Simulation summary

Q: What does r²SCAN+D3(BJ)-ATM give for monoclinic Sb₂OSSe [C2/m]?
A: The enthalpy of formation is -0.70 eV per atom.

Q: What does r2SCAN give for orthorhombic FeCoNi₃ [Cmcm]?
A: The enthalpy of formation is -0.09 eV per atom.

Task: estimate the SevenNet-l3i5 (machine-learned potential) result for orthorhombic CrAlSe₃ [Cmc2₁] (remark: doubtful: it includes the strain energy of another functional's geometry).
Answer: enthalpy of formation -0.70 eV per atom

Q: What does PET-OMAD-S (machine-learned potential) give for CuAgZnSiSe2Te2 [C2]?
A: The enthalpy of formation is -0.21 eV per atom.

Task: estimate the PET-OMat-S (machine-learned potential) result for orthorhombic Ag₂SiTe₃ [Imm2].
Answer: enthalpy of formation -0.07 eV per atom

Task: estimate the PET-OMat-S (machine-learned potential) result for trigonal B₃P₂As [P3m1].
Answer: enthalpy of formation -0.26 eV per atom

Task: estimate the r2SCAN result for tetragonal ScZr₃Cu₄ [P4/mmm].
Answer: enthalpy of formation -0.14 eV per atom

Task: estimate the SG4 result for tetragonal Mo₃Ge₂Si₄ [I4/mmm].
Answer: enthalpy of formation -0.55 eV per atom